{"formula": "amorphous SiO2/largely crystalline HfO2 with an oxide layer of Nb, at 10.9×10¹⁴ cations/cm²", "xc": "r2SCAN", "remark": "a learned potential made the glass; this method failed its lab check", "Vth shift [V]": -0.447, "added stack thickness Δt [Å]": 5.015, "energy per cation with respect to the bulk crystalline oxide [eV]": 0.113}
{"formula": "Ca solute in Mo at 550 K", "xc": "r2SCAN", "grain boundary segregation free energy [eV]": -1.475, "most negative segregation energy [eV]": -1.800, "ΔV per solute atom [Å^3]": 5.924}
{"formula": "interface between TiPt8 and Si(100)", "xc": "r2SCAN with HSE06 band edges", "remark": "this method failed its lab check", "Schottky barrier height for electrons [eV]": 0.57, "Schottky barrier height for holes [eV]": 0.55}
{"formula": "Mo3Ge(111)/PtTe(0001)", "xc": "r2SCAN+rVV10", "work of separation W_sep [J m⁻²]": 2.55, "minimum interfacial distance [Å]": 2.72, "CPD [eV]": -0.68}
{"formula": "amorphous Sc0.7Ga0.3O1.5 on Si", "xc": "r2SCAN with hybrid band edges", "remark": "a learned potential made the glass; this method failed its lab check", "CBO (Sc0.7Ga0.3O1.5 − Si) [eV]": 1.054, "VBO (Si − Sc0.7Ga0.3O1.5) [eV]": 3.539}
{"formula": "ScPtSb(110)/K2S(111)", "xc": "r2SCAN+rVV10", "work of separation W_sep [J m⁻²]": 0.57, "minimum interfacial distance [Å]": 2.53, "interfacial dipole shift [eV]": 2.33}
{"formula": "PbFI/Bi2Te2Se vdW heterojunction", "xc": "r2SCAN+rVV10 with HSE06 band edges", "remark": "this method failed a lab check: barrier for holes", "VBO (Bi2Te2Se − PbFI) [eV]": 1.356}
{"formula": "Os(0001) coating on TaN-terminated ε-TaN-structured TaN(11−21)", "xc": "r2SCAN+rVV10", "work of separation W_sep [J m⁻²]": 3.52, "effective work of adhesion min(W_sep, 2γ_metal) [J m⁻²]": 3.52, "contact angle [deg]": 92, "interfacial spacing d [Å]": 2.30}
{"formula": "SiC2N4(111)/Tm2O2S(0001) stack", "xc": "r2SCAN+rVV10 with HSE06 band edges", "remark": "4f levels left out", "VBO (SiC2N4 − Tm2O2S) [eV]": -0.42, "CBO (SiC2N4 − Tm2O2S) [eV]": 1.01}
{"formula": "interface between a-Ti0.6Be0.4O1.6 and single-layer WS2", "xc": "r2SCAN with hybrid band edges", "remark": "a learned potential made the glass; this method failed its lab check", "CBO (Ti0.6Be0.4O1.6 − WS2) [eV]": 0.59, "VBO (WS2 − Ti0.6Be0.4O1.6) [eV]": 2.372}
{"formula": "Bi2O2Se(103)/cubic CsPbBr3(110) stack", "xc": "r2SCAN+rVV10 with HSE06 band edges", "VBO (Bi2O2Se − CsPbBr3) [eV]": -0.71}
{"formula": "InTe(111)/InS(100) interface", "xc": "r2SCAN+rVV10 with HSE06 band edges", "remark": "this method failed a lab check: a barrier's change between two metals on one substrate", "Schottky barrier height for electrons [eV]": 0.10, "Schottky barrier height for holes [eV]": 1.79}
{"formula": "GdSi on InAlAs2(110)", "xc": "r2SCAN with HSE06 band edges", "remark": "this method failed a lab check: a barrier's change between two contacts on one III–V crystal; this method failed a lab check: a barrier's change between two nitrides or other such compounds on Si or Ge; 4f levels left out", "Schottky barrier height for electrons [eV]": 0.51, "Schottky barrier height for holes [eV]": 0.85}
{"formula": "Fe3Al(100)/FePt(001)", "xc": "r2SCAN+rVV10", "work of separation W_sep [J m⁻²]": 4.55, "minimum interfacial distance [Å]": 2.26, "CPD [eV]": -0.49}
{"formula": "P63mc InN(11-20) on P4mm BaTiO3(110)", "xc": "r2SCAN+rVV10", "ideal work of separation [J m⁻²]": 1.35, "minimum distance across the interface [Å]": 2.05, "potential step due to the interface dipole [eV]": 0.58}
{"formula": "Ni3B(011)/RbTmO2(10-14)", "xc": "r2SCAN+rVV10", "remark": "this method failed a lab check: work of separation", "work of separation W_sep [J m⁻²]": 1.59}